PET-OMAD-S+D3(BJ) (machine-learned potential) gives a sheet of Hf4TiS10 (C2/m) (1 layer) a cleaving energy of 0.7 J/m^2.
PBEsol predicts that neutral Li(Ta) (site 1 of 2) in rhombohedral KLiTa2O6 (R3) (30-atom host supercell) has a total magnetic moment per cell of 4 μB and a maximum atom-resolved spin moment of 0.824 μB.
optB86b-vdW predicts that a (100) slab of PdNiInSb (~7 Å thick, indexed on the ordered crystal's axes, outermost In replaced by Ga) has an average DOS within approximately ±0.2 eV of the Fermi level of 0.437 states/eV per atom.
PBE predicts that a (10-10)-oriented surface of cadmoselite (CdSe) (14.9 Å thick) (remark: doubtful: it includes the strain energy of another functional's geometry) has a specific surface energy of 0.2 J/m^2.